DFT results

r²SCAN run on Sn4Sr4O11 [Pm, monoclinic], 119Sn Mössbauer spectrum finished: average Mössbauer isomer shift (IS) referenced to CaSnO3 or SnO2 = 0.47 mm/s
r²SCAN run on Ba3Ir3In [Cmcm] finished: main component Vzz of the EFG tensor at In = 21.9 ×10²¹ V/m², electric field gradient asymmetry η at the indium nucleus = 0.54, unsigned quadrupole coupling constant (QCC) of In = 409 MHz, max. NQR freq. (In) = 66.5 MHz